Relaxed structures from a DFT study of Ti on Al's site in AlAs (F-43m)

They can include metastable forms and reference structures, such as a clean host or a free molecule. Learned potentials proposed many of the starting structures, and made any amorphous part.

A periodic cell (Al127As128Ti, charge +1), relaxed in DD-r2SCAN (12.1% exact exchange):
256
Lattice="-11.3351 11.3351 11.3351 11.3351 -11.3351 11.3351 11.3351 11.3351 -11.3351" pbc="T T T"
Al 11.309 8.479 -8.479
Al 8.478 11.31 -8.479
As 7.082 7.083 -7.082
As 12.754 7.083 -7.083
As 9.917 9.917 -7.073
As 7.082 12.755 -7.083
Al 5.664 5.665 -5.665
Al 11.33 5.664 -5.664
Al 8.494 8.494 -5.657
Al 5.664 11.33 -5.664
As 12.751 4.251 -4.251
As 4.251 12.752 -4.251
As 7.083 4.25 -4.25
As 4.249 7.084 -4.25
As 9.917 7.083 -4.248
As 7.082 9.918 -4.248
Al 5.672 2.832 -2.832
Al 11.334 2.834 -2.834
Al 16.992 2.841 -2.841
Al 2.831 5.673 -2.832
Al 8.5 5.665 -2.831
Al 14.166 5.67 -2.835
Al 5.665 8.5 -2.831
Al 11.333 8.5 -2.83
Al 2.834 11.334 -2.834
Al 8.5 11.334 -2.83
Al 5.669 14.166 -2.835
Al 2.84 16.993 -2.841
As 1.425 1.426 -1.425
As 7.088 1.417 -1.417
As 12.75 1.417 -1.417
As 18.408 1.418 -1.418
As 4.252 4.252 -1.419
As 9.918 4.251 -1.417
As 15.582 4.252 -1.417
As 1.417 7.089 -1.417
As 7.083 7.084 -1.417
As 12.751 7.084 -1.416
As 4.25 9.919 -1.417
As 9.917 9.918 -1.415
As 1.417 12.751 -1.417
As 7.084 12.752 -1.416
As 4.252 15.583 -1.417
As 1.417 18.408 -1.418
Ti -0.001 0 0
Al 5.681 0 0
Al 11.334 0 0
Al 16.988 0 0
Al 8.505 2.835 0.002
Al 14.164 2.835 -0.001
Al 2.856 2.856 0.026
Al -0.001 5.682 0
Al 5.67 5.671 0.005
Al 11.334 5.668 0
Al 2.834 8.505 0.002
Al 8.5 8.501 0.001
Al -0.001 11.335 0
Al 5.667 11.335 0
Al 2.834 14.165 -0.001
Al -0.001 16.988 0
As 1.425 -1.426 1.426
As 7.088 -1.417 1.418
As 12.75 -1.417 1.418
As 18.408 -1.418 1.418
As -1.426 1.426 1.426
As 4.261 1.418 1.418
As 9.919 1.417 1.418
As 15.581 1.417 1.417
As 1.417 4.262 1.418
As 7.087 4.252 1.417
As 12.751 4.251 1.417
As -1.418 7.089 1.418
As 4.252 7.087 1.417
As 9.918 7.084 1.416
As 1.417 9.919 1.418
As 7.084 9.918 1.416
As -1.418 12.751 1.418
As 4.25 12.751 1.417
As 1.417 15.581 1.417
As -1.418 18.408 1.418
Al 5.672 -2.832 2.832
Al 11.334 -2.834 2.834
Al 16.992 -2.841 2.841
Al 8.505 0.001 2.835
Al 14.164 -0.001 2.835
Al 5.677 2.841 2.841
Al 11.335 2.834 2.834
Al 16.997 2.832 2.832
Al -2.832 5.673 2.832
Al 2.84 5.678 2.841
Al 8.503 5.67 2.835
Al 14.169 5.665 2.831
Al 0.001 8.505 2.835
Al 5.669 8.504 2.835
Al 11.336 8.5 2.83
Al -2.835 11.334 2.834
Al 2.834 11.336 2.834
Al 8.5 11.337 2.83
Al -0.002 14.165 2.835
Al 5.665 14.17 2.831
Al -2.842 16.993 2.841
Al 2.831 16.997 2.832
Al 2.856 0.025 2.856
Al 0.025 2.856 2.856
As 7.083 -4.25 4.25
As 15.586 4.25 4.25
As -4.25 7.084 4.25
As 12.752 7.083 4.248
As 9.917 9.918 4.246
As 7.082 12.752 4.248
As 4.249 15.586 4.25
As 12.751 -4.251 4.252
As 4.252 -1.42 4.252
As 9.918 -1.417 4.251
As 15.582 -1.417 4.252
As 1.417 1.418 4.262
As 7.087 1.417 4.252
As 12.751 1.417 4.251
As -1.42 4.252 4.252
As 4.252 4.252 4.253
As 9.918 4.251 4.252
As 1.417 7.087 4.252
As 7.085 7.085 4.252
As -1.417 9.919 4.251
As 4.251 9.918 4.252
As -4.252 12.752 4.252
As 1.416 12.751 4.251
As -1.418 15.583 4.252
Al 5.664 -5.665 5.665
Al 11.33 -5.664 5.665
Al 2.831 -2.832 5.673
Al 8.5 -2.831 5.665
Al 14.166 -2.835 5.67
Al -0.001 0 5.682
Al 5.67 0.005 5.671
Al 11.334 0 5.668
Al -2.833 2.832 5.673
Al 2.84 2.841 5.678
Al 8.503 2.835 5.67
Al 14.169 2.831 5.665
Al -5.665 5.665 5.665
Al 0.004 5.671 5.671
Al 5.67 5.67 5.67
Al 11.339 5.664 5.665
Al -2.832 8.5 5.665
Al 2.834 8.504 5.67
Al 8.503 8.503 5.662
Al -5.665 11.33 5.665
Al -0.001 11.335 5.668
Al 5.664 11.34 5.665
Al -2.835 14.166 5.67
Al 2.83 14.17 5.665
As 7.082 -7.083 7.083
As 12.754 -7.083 7.083
As 4.249 -4.25 7.084
As 9.917 -4.248 7.083
As 1.417 -1.417 7.089
As 7.083 -1.417 7.084
As 12.751 -1.416 7.084
As -1.418 1.417 7.089
As 4.252 1.417 7.087
As 9.918 1.416 7.084
As -4.25 4.25 7.084
As 12.752 4.248 7.083
As 1.417 4.252 7.087
As 7.085 4.251 7.085
As -7.083 7.083 7.083
As -1.417 7.084 7.084
As 4.251 7.085 7.085
As 9.915 7.083 7.083
As -4.248 9.918 7.083
As 1.415 9.918 7.084
As 7.082 9.916 7.083
As -7.083 12.755 7.083
As -1.417 12.752 7.084
As 4.247 12.752 7.083
Al 11.309 -8.479 8.479
Al 8.494 -5.657 8.494
Al 5.665 -2.831 8.5
Al 11.333 -2.83 8.5
Al 2.834 0.001 8.506
Al 8.5 0.001 8.501
Al 0.001 2.835 8.506
Al 5.669 2.835 8.504
Al 11.336 2.83 8.5
Al -2.832 5.665 8.5
Al 2.834 5.67 8.504
Al 8.503 5.662 8.503
Al -5.658 8.494 8.494
Al 0 8.501 8.501
Al 5.662 8.503 8.503
Al 11.36 8.479 8.479
Al -8.479 11.31 8.479
Al -2.83 11.334 8.5
Al 2.829 11.337 8.5
Al 8.478 11.361 8.479
As 9.917 -7.073 9.917
As 7.082 -4.248 9.918
As 4.25 -1.417 9.919
As 9.917 -1.416 9.918
As 1.417 1.417 9.92
As 7.084 1.416 9.918
As 9.917 4.246 9.918
As -1.417 4.251 9.919
As 4.251 4.251 9.918
As -4.248 7.083 9.918
As 1.415 7.084 9.918
As 7.082 7.083 9.916
As -7.074 9.917 9.917
As -1.416 9.918 9.918
As 4.245 9.918 9.918
As 9.909 9.91 9.91
Al 8.478 -8.479 11.31
Al 5.664 -5.664 11.33
Al 2.834 -2.834 11.334
Al 8.5 -2.83 11.334
Al -0.001 0 11.335
Al 5.667 0 11.335
Al -2.835 2.834 11.334
Al 2.834 2.834 11.336
Al 8.5 2.83 11.337
Al -5.665 5.664 11.33
Al -0.001 5.668 11.335
Al 5.664 5.664 11.34
Al -8.479 8.479 11.31
Al -2.83 8.5 11.334
Al 2.829 8.5 11.337
Al 8.478 8.479 11.361
As 7.082 -7.083 12.755
As 4.251 -4.251 12.752
As 1.417 -1.417 12.751
As 7.084 -1.416 12.752
As -1.418 1.417 12.751
As 4.25 1.417 12.751
As 7.082 4.248 12.752
As -4.252 4.251 12.752
As 1.416 4.251 12.751
As -7.083 7.083 12.755
As -1.417 7.084 12.752
As 4.247 7.083 12.752
Al 5.669 -2.835 14.166
Al 2.834 -0.001 14.165
Al -0.002 2.835 14.165
Al 5.665 2.831 14.17
Al -2.835 5.67 14.166
Al 2.83 5.665 14.17
As 4.252 -1.417 15.583
As 1.417 1.417 15.581
As 4.249 4.25 15.587
As -1.418 4.252 15.583
Al 2.84 -2.841 16.993
Al -0.001 0 16.988
Al -2.842 2.841 16.993
Al 2.831 2.832 16.998
As 1.417 -1.418 18.408
As -1.418 1.418 18.408

A periodic cell (Al127As128Ti, net moment 1 μB), relaxed in DD-r2SCAN (12.1% exact exchange):
256
Lattice="-11.3351 11.3351 11.3351 11.3351 -11.3351 11.3351 11.3351 11.3351 -11.3351" pbc="T T T"
Al 11.335 8.482 -8.475
Al 8.482 11.336 -8.475
As 7.085 7.086 -7.084
As 12.753 7.07 -7.064
As 9.915 9.915 -7.074
As 7.069 12.755 -7.065
Al 5.668 5.668 -5.668
Al 11.333 5.658 -5.655
Al 8.499 8.499 -5.66
Al 5.658 11.333 -5.656
As 7.084 4.251 -4.252
As 4.25 7.085 -4.252
As 12.752 4.244 -4.244
As 9.916 7.082 -4.246
As 7.081 9.917 -4.245
As 4.244 12.753 -4.243
Al 11.334 2.829 -2.83
Al 17.004 2.833 -2.833
Al 8.5 5.665 -2.831
Al 14.169 5.665 -2.831
Al 5.665 8.5 -2.831
Al 11.334 8.5 -2.831
Al 2.829 11.335 -2.83
Al 8.499 11.335 -2.831
Al 5.665 14.17 -2.831
Al 2.833 17.004 -2.833
As 7.082 1.416 -1.417
As 12.753 1.415 -1.415
As 18.422 1.416 -1.417
As 9.917 4.248 -1.415
As 15.586 4.249 -1.416
As 4.253 4.253 -1.42
As 1.416 7.082 -1.418
As 7.084 7.084 -1.416
As 12.752 7.083 -1.416
As 4.248 9.917 -1.415
As 9.917 9.918 -1.416
As 1.414 12.753 -1.415
As 7.082 12.752 -1.416
As 4.248 15.587 -1.416
Ti -0.001 0 0
Al 5.665 0 0
Al 11.334 0 0
Al 17.004 0 0
Al 2.836 2.837 -0.004
Al 8.499 2.832 0
Al 14.17 2.832 0
Al -0.001 5.666 0
Al 5.668 5.668 0
Al 11.334 5.665 0
Al 2.831 8.499 0
Al 8.501 8.501 0
Al 0 11.335 0
Al 5.665 11.335 0
Al 2.832 14.17 0
Al -0.001 17.004 0
As 7.081 -1.416 1.418
As 12.753 -1.414 1.416
As 18.423 -1.415 1.417
As 4.246 1.415 1.417
As 9.916 1.415 1.416
As 15.587 1.416 1.418
As 1.415 4.247 1.417
As 7.082 4.249 1.416
As 12.752 4.248 1.416
As -1.417 7.082 1.418
As 4.248 7.083 1.416
As 9.917 7.083 1.416
As 1.414 9.916 1.416
As 7.083 9.918 1.416
As -1.415 12.753 1.416
As 4.248 12.752 1.416
As 1.416 15.587 1.418
As -1.416 18.423 1.418
As 1.444 -1.446 1.477
As -1.446 1.445 1.477
Al 5.667 -2.833 2.837
Al 11.334 -2.829 2.83
Al 17.004 -2.833 2.834
Al 8.499 0 2.835
Al 14.17 0 2.835
Al 5.665 2.833 2.833
Al 11.335 2.83 2.83
Al 17.001 2.833 2.837
Al -2.833 5.668 2.837
Al 2.832 5.666 2.833
Al 8.5 5.665 2.831
Al 14.169 5.666 2.831
Al -0.001 8.5 2.835
Al 5.665 8.5 2.831
Al 11.335 8.5 2.831
Al -2.83 11.334 2.83
Al 2.829 11.335 2.83
Al 8.5 11.335 2.831
Al 0 14.17 2.835
Al 5.665 14.169 2.832
Al -2.833 17.004 2.834
Al 2.832 17.002 2.837
Al 2.852 0 2.86
Al -0.001 2.853 2.86
As 12.752 -4.244 4.244
As 9.916 4.244 4.244
As 7.082 7.082 4.246
As 12.753 7.082 4.246
As 4.244 9.917 4.244
As 9.918 9.918 4.247
As -4.245 12.753 4.244
As 7.082 12.753 4.246
As 7.084 -4.251 4.252
As 4.264 -1.419 4.27
As 9.917 -1.416 4.251
As 15.586 -1.417 4.252
As 1.419 1.42 4.261
As 7.083 1.417 4.252
As 12.752 1.417 4.251
As 4.249 4.25 4.251
As -1.42 4.265 4.271
As 15.584 4.251 4.252
As -4.252 7.085 4.252
As 1.417 7.083 4.251
As -1.417 9.918 4.251
As 1.416 12.752 4.251
As -1.418 15.586 4.251
As 4.251 15.585 4.252
Al 5.667 -5.668 5.669
Al 2.835 -2.836 5.676
Al 8.501 -2.834 5.669
Al 14.168 -2.833 5.667
Al -0.001 0 5.673
Al 5.676 0.002 5.679
Al 11.334 0 5.668
Al -2.836 2.836 5.676
Al 2.835 2.836 5.675
Al 8.501 2.833 5.667
Al 14.168 2.834 5.669
Al -5.669 5.668 5.668
Al 0.001 5.677 5.68
Al 5.666 5.667 5.667
Al 11.336 5.658 5.656
Al -2.834 8.502 5.669
Al 2.833 8.501 5.667
Al 8.499 8.499 5.66
Al 0 11.335 5.668
Al 5.658 11.337 5.656
Al -2.834 14.169 5.667
Al 2.833 14.168 5.669
As 7.085 -7.086 7.084
As 4.252 -4.253 7.089
As 9.917 -4.251 7.084
As 1.416 -1.417 7.088
As 7.09 -1.418 7.092
As 12.751 -1.417 7.085
As -1.418 1.418 7.089
As 4.252 1.418 7.09
As 9.918 1.418 7.085
As -4.254 4.253 7.089
As 1.417 4.253 7.09
As 7.083 4.25 7.084
As 12.751 4.252 7.084
As -7.086 7.085 7.084
As -1.418 7.091 7.092
As 4.25 7.084 7.084
As 9.916 7.07 7.065
As -4.252 9.918 7.084
As 1.417 9.918 7.085
As 7.07 9.916 7.065
As -1.418 12.751 7.085
As 4.251 12.752 7.084
Al 8.502 -5.669 8.502
Al 14.167 -5.667 8.498
Al 5.669 -2.835 8.504
Al 11.335 -2.835 8.501
Al 2.834 0.001 8.504
Al 8.505 0.001 8.505
Al -0.001 2.835 8.504
Al 5.669 2.835 8.504
Al 11.334 2.835 8.501
Al -2.835 5.67 8.504
Al 2.834 5.67 8.504
Al 8.502 5.667 8.498
Al -5.67 8.502 8.502
Al 0 8.506 8.505
Al 5.667 8.502 8.498
Al 11.334 8.482 8.475
Al -2.836 11.335 8.501
Al 2.835 11.335 8.501
Al 8.482 11.334 8.475
Al -5.667 14.168 8.498
As 9.919 -7.088 9.918
As 7.086 -4.252 9.919
As 4.251 -1.417 9.919
As 9.92 -1.418 9.92
As 1.416 1.418 9.919
As 7.086 1.418 9.92
As -1.418 4.252 9.92
As 4.25 4.251 9.919
As 9.918 4.253 9.918
As -4.253 7.086 9.919
As 1.417 7.087 9.92
As 7.081 7.082 9.916
As 12.75 7.087 9.918
As -7.089 9.919 9.918
As -1.419 9.921 9.92
As 4.252 9.919 9.918
As 9.89 9.89 9.859
Al 8.498 -8.498 11.339
Al 5.666 -5.667 11.335
Al 2.833 -2.834 11.335
Al 8.503 -2.835 11.335
Al -0.001 0 11.335
Al 5.669 0 11.335
Al -2.834 2.834 11.335
Al 2.833 2.834 11.335
Al 8.503 2.836 11.335
Al -5.667 5.666 11.335
Al -0.001 5.67 11.335
Al 5.666 5.667 11.336
Al -8.499 8.498 11.339
Al -2.836 8.503 11.336
Al 2.835 8.503 11.335
Al 8.498 8.498 11.331
As 7.081 -7.081 12.755
As 4.25 -4.25 12.751
As 1.417 -1.417 12.751
As 7.086 -1.417 12.751
As -1.417 1.417 12.751
As 4.252 1.418 12.751
As -4.251 4.251 12.751
As 1.417 4.252 12.751
As 7.086 4.253 12.751
As -7.082 7.081 12.755
As -1.418 7.087 12.751
As 4.252 7.087 12.751
Al 5.669 -2.835 14.166
Al 2.835 0 14.166
Al -0.001 2.835 14.166
Al 5.669 2.835 14.166
Al -2.835 5.669 14.167
Al 2.834 5.67 14.166
As 4.253 -1.418 15.581
As 1.417 1.418 15.582
As -1.418 4.253 15.581
As 4.252 4.253 15.581
Al 2.835 -2.836 16.996
Al 0 0 16.997
Al 5.676 -0.002 16.991
Al -2.836 2.836 16.996
Al 2.835 2.836 16.995
Al -0.002 5.677 16.991
As 1.419 -1.42 18.41
As -1.42 1.42 18.409
As 4.265 1.419 18.4
As 1.418 4.265 18.4
Al 2.852 0.001 19.81
Al 0 2.853 19.81
As 1.444 1.445 21.194

A periodic cell (Al127As128Ti, charge -1, net moment 2 μB), relaxed in DD-r2SCAN (12.1% exact exchange):
256
Lattice="-11.3351 11.3351 11.3351 11.3351 -11.3351 11.3351 11.3351 11.3351 -11.3351" pbc="T T T"
Al 11.362 8.49 -8.489
Al 8.489 11.362 -8.489
As 7.087 7.087 -7.087
As 12.754 7.061 -7.06
As 9.918 9.919 -7.092
As 7.06 12.755 -7.06
Al 5.671 5.672 -5.671
Al 11.337 5.655 -5.655
Al 8.507 8.508 -5.675
Al 5.655 11.337 -5.655
As 7.088 4.254 -4.254
As 4.253 7.089 -4.254
As 9.918 7.085 -4.251
As 7.084 9.918 -4.251
As 12.752 4.241 -4.24
As 4.24 12.753 -4.24
Al 5.668 2.838 -2.838
Al 11.334 2.828 -2.827
Al 17.01 2.827 -2.827
Al 2.838 5.669 -2.838
Al 8.503 5.67 -2.835
Al 14.17 5.665 -2.831
Al 5.67 8.504 -2.835
Al 11.336 8.502 -2.838
Al 2.827 11.335 -2.827
Al 8.502 11.337 -2.838
Al 5.664 14.17 -2.831
Al 2.826 17.01 -2.827
As 1.479 1.479 -1.479
As 7.079 1.417 -1.416
As 12.754 1.414 -1.414
As 18.427 1.417 -1.416
As 4.274 4.275 -1.419
As 9.917 4.25 -1.416
As 15.586 4.25 -1.416
As 1.416 7.08 -1.416
As 7.094 7.094 -1.417
As 12.75 7.085 -1.417
As 4.249 9.917 -1.416
As 9.92 9.921 -1.419
As 1.413 12.755 -1.414
As 7.084 12.751 -1.417
As 4.249 15.587 -1.416
As 1.416 18.428 -1.416
Ti -0.001 0 0
Al 5.654 0 0
Al 11.334 0 0
Al 17.015 0 0
Al 2.845 2.846 -0.027
Al 8.496 2.833 -0.001
Al 14.173 2.833 0.002
Al -0.001 5.655 0
Al 5.679 5.68 -0.002
Al 11.334 5.668 0
Al 2.832 8.497 -0.001
Al 8.507 8.507 0.001
Al -0.001 11.335 0
Al 5.667 11.335 0
Al 2.832 14.173 0.002
Al -0.001 17.015 0
As 7.08 -1.417 1.417
As 12.754 -1.414 1.414
As 18.427 -1.417 1.417
As 4.242 1.417 1.417
As 9.915 1.414 1.414
As 15.589 1.417 1.417
As 1.416 4.242 1.417
As 7.083 4.25 1.417
As 12.752 4.25 1.416
As -1.417 7.08 1.417
As 4.249 7.083 1.417
As 9.918 7.085 1.418
As 1.413 9.916 1.414
As 7.084 9.919 1.418
As -1.415 12.755 1.414
As 4.249 12.753 1.416
As 1.416 15.59 1.417
As -1.417 18.428 1.417
As 1.479 -1.479 1.48
As -1.48 1.479 1.48
Al 5.668 -2.838 2.839
Al 11.334 -2.828 2.828
Al 17.01 -2.827 2.827
Al 2.845 -0.027 2.846
Al 8.496 -0.002 2.833
Al 14.173 0.002 2.833
Al -0.028 2.846 2.846
Al 5.659 2.827 2.827
Al 11.335 2.828 2.828
Al 17.001 2.838 2.839
Al -2.839 5.668 2.839
Al 2.826 5.66 2.827
Al 8.499 5.665 2.832
Al 14.166 5.67 2.836
Al -0.002 8.497 2.833
Al 5.664 8.5 2.832
Al 11.333 8.502 2.839
Al -2.829 11.335 2.828
Al 2.827 11.335 2.828
Al 8.502 11.334 2.839
Al 0.001 14.173 2.833
Al 5.67 14.166 2.836
Al -2.828 17.01 2.827
Al 2.838 17.002 2.839
As 12.752 -4.241 4.241
As 1.416 1.417 4.243
As 4.247 4.248 4.248
As 9.917 4.241 4.241
As 7.08 7.081 4.246
As 4.24 9.918 4.241
As -4.241 12.753 4.241
As 7.088 -4.254 4.254
As 4.274 -1.419 4.275
As 9.917 -1.416 4.25
As 15.586 -1.417 4.25
As 7.083 1.417 4.25
As 12.752 1.416 4.25
As -1.42 4.275 4.275
As 15.581 4.254 4.254
As -4.255 7.089 4.254
As 1.416 7.083 4.251
As 12.751 7.085 4.252
As -1.417 9.917 4.25
As 9.918 9.918 4.255
As 1.415 12.753 4.25
As 7.084 12.752 4.252
As -1.417 15.587 4.25
As 4.253 15.581 4.254
Al 5.671 -5.672 5.672
Al 11.337 -5.655 5.656
Al 2.838 -2.838 5.669
Al 8.503 -2.835 5.671
Al 14.17 -2.831 5.665
Al -0.001 0 5.655
Al 5.679 -0.002 5.68
Al 11.334 0 5.668
Al -2.839 2.838 5.669
Al 2.826 2.827 5.66
Al 8.499 2.831 5.665
Al 14.166 2.835 5.671
Al -5.672 5.672 5.672
Al -0.003 5.68 5.68
Al 5.663 5.663 5.664
Al 11.332 5.655 5.656
Al -2.836 8.504 5.671
Al 2.831 8.5 5.665
Al 8.496 8.497 5.667
Al -5.656 11.337 5.656
Al -0.001 11.335 5.668
Al 5.655 11.333 5.656
Al -2.832 14.17 5.665
Al 2.835 14.167 5.671
As 7.087 -7.087 7.088
As 12.754 -7.061 7.061
As 4.253 -4.254 7.089
As 9.918 -4.252 7.085
As 1.416 -1.417 7.081
As 7.094 -1.417 7.095
As 12.75 -1.418 7.085
As -1.417 1.417 7.081
As 4.249 1.417 7.084
As 9.918 1.418 7.085
As 7.08 4.246 7.081
As -4.255 4.254 7.089
As 1.416 4.25 7.084
As 12.751 4.252 7.085
As -7.088 7.087 7.088
As -1.418 7.094 7.095
As 4.245 7.081 7.081
As 9.915 7.061 7.061
As -4.252 9.918 7.085
As 1.417 9.919 7.085
As 7.06 9.916 7.061
As -7.061 12.755 7.061
As -1.418 12.751 7.085
As 4.251 12.752 7.085
Al 11.362 -8.49 8.49
Al 8.507 -5.675 8.508
Al 5.67 -2.835 8.504
Al 11.336 -2.838 8.503
Al 2.832 -0.002 8.497
Al 8.507 0 8.508
Al -0.002 2.833 8.497
Al 5.664 2.831 8.5
Al 11.333 2.838 8.503
Al -2.836 5.67 8.504
Al 2.831 5.665 8.5
Al 8.496 5.667 8.497
Al -5.676 8.508 8.508
Al 0 8.507 8.508
Al 5.666 8.497 8.497
Al 11.307 8.49 8.49
Al -2.839 11.337 8.503
Al 2.838 11.334 8.503
Al 8.489 11.308 8.49
Al -8.49 11.362 8.49
As 9.918 -7.093 9.919
As 7.084 -4.252 9.919
As 4.249 -1.416 9.918
As 9.92 -1.419 9.921
As 1.413 1.414 9.916
As 7.084 1.418 9.919
As 4.24 4.241 9.918
As -1.417 4.25 9.918
As 9.918 4.255 9.919
As -4.252 7.085 9.919
As 1.417 7.085 9.919
As 7.06 7.061 9.916
As -7.093 9.919 9.919
As -1.42 9.921 9.921
As 4.254 9.918 9.919
As 9.855 9.856 9.856
Al 5.655 -5.655 11.338
Al 2.827 -2.828 11.335
Al 8.502 -2.838 11.337
Al -0.001 0 11.336
Al 5.667 0 11.335
Al -2.829 2.828 11.335
Al 2.827 2.828 11.336
Al 8.502 2.838 11.334
Al -5.656 5.655 11.338
Al -0.001 5.668 11.335
Al 5.655 5.655 11.333
Al -2.839 8.502 11.337
Al 2.838 8.502 11.334
Al 8.489 8.49 11.308
Al 8.489 -8.489 11.363
Al -8.49 8.49 11.363
As 7.06 -7.061 12.755
As 4.24 -4.241 12.753
As 1.413 -1.414 12.755
As 7.084 -1.418 12.752
As -1.415 1.414 12.755
As 4.249 1.416 12.753
As -4.241 4.241 12.753
As 1.415 4.25 12.753
As 7.084 4.252 12.752
As -7.061 7.061 12.755
As -1.418 7.085 12.751
As 4.251 7.085 12.752
Al 5.664 -2.831 14.171
Al 2.832 0.002 14.174
Al 0.001 2.833 14.174
Al 5.67 2.835 14.167
Al -2.832 5.665 14.171
Al 2.835 5.67 14.167
As 4.249 -1.417 15.587
As 1.416 1.417 15.59
As -1.417 4.25 15.587
As 4.253 4.254 15.582
Al 2.826 -2.827 17.011
Al -0.001 0 17.016
Al -2.828 2.827 17.011
Al 2.838 2.838 17.002
As 1.416 -1.417 18.428
As -1.417 1.417 18.428
